Simulation summary

Compound & Symmetry & Case & Theory & Remark & top zone-centre optical mode [cm⁻¹] \\
\hline
SrNbNiAs2 & I-4m2 & - & HSE06 hybrid DFT & without LO-TO splitting & 283 \\
intermetallic Hf₂ZrAl₃ & Cmmm, orthorhombic & cell parameters taken from Hf₂ZrIn₃ & r2SCAN meta-GGA & without LO-TO splitting & 244 \\
iron cobalt silicide (Fe₂Co₃Si) & P3̄m1, trigonal & - & SevenNet-l3i5 (machine-learned potential) & without LO-TO splitting & 303 \\
In5AlSb5As & P3m1 & - & DFT (PBEsol) & without LO-TO splitting & 307 \\
Ga₄PAs₂Sb & Amm2, orthorhombic & - & DFT (PBEsol) & without LO-TO splitting & 331 \\
Ni₂Pd₂GeSi & P4mm, tetragonal & - & DFT (PBEsol) & without LO-TO splitting & 416 \\
In2Al4P5As & P3m1 & on the lattice of Ga2Al4P5As & r2SCAN meta-GGA & without LO-TO splitting & 510 \\
CsRb2KF4 & Imm2 & on the lattice of CsRb2AgF4 & r2SCAN meta-GGA & without LO-TO splitting & 338 \\
intermetallic PdAuAgGa & I4̄m2, tetragonal & - & r2SCAN meta-GGA & without LO-TO splitting & 179 \\
intermetallic Hf₄PtPd & P4/mmm, tetragonal & - & MACE-MPA-0 (machine-learned potential) & without LO-TO splitting & 168 \\
Ru₂CaGeP & I4mm, tetragonal & - & PET-OMat-S (machine-learned potential) & without LO-TO splitting & 363 \\
Ba₄N₂HCl & R3̄m, rhombohedral & cell parameters taken from Sr₄N₂HCl & DFT (PBEsol) & without LO-TO splitting & 925 \\
AgTl3P2Se2 & P-4m2 & - & PET-OMAD-S (machine-learned potential) & without LO-TO splitting & 287 \\
Mo4RhPt3 & Amm2 & - & PET-OMat-S (machine-learned potential) & without LO-TO splitting & 236 \\
aluminium arsenate & F4̄3m, cubic & - & HSE06 hybrid DFT & doubtful; without LO-TO splitting & 1119 \\
alpha-lead monoxide & P4/nmm, tetragonal & under uniaxial strain of +1.6% in the [100] direction, other dimensions fixed & DFT-LDA & without LO-TO splitting & 431 \\